L12 Pt3Fe (space group Pm-3m) | DFT-LDA (remark: not the ground state) | magnetic moment 1.00 μ_B/atom [expt.: Pt3Fe (disordered fcc, Fm-3m): saturation moment per atom = 1 μB (disordered by cold working, low temperature)]
Sc4In2SbAs (space group P4/mmm, no. 123) | GGA-PBE | DOS near EF (about ±0.2 eV) 0.870 states/eV per atom
intermetallic Mo3Ti (space group Pm-3n, no. 223) | EAM (force field) (remark: without LO-TO splitting) | maximum zone-center phonon frequency (no LO-TO splitting) 331 cm^-1
Al2PSb (space group R3m, no. 160), -1.6% biaxial strain parallel to (0001) | GGA-PBEsol | lowest optical-branch frequency at the BZ center (negative for an imaginary mode) 67.27 cm^-1